Simulation summary

[r2SCAN meta-GGA] Co1 V1 Zr2 (space group #62): largest local moment = 1.48 μ_B, magnetisation μ_0M = 0.00 T, spin polarization ratio at the Fermi energy (absolute value) = 0.00 %, energy advantage of parallel spin alignment over the best alternative arrangement = -36 meV per magnetic atom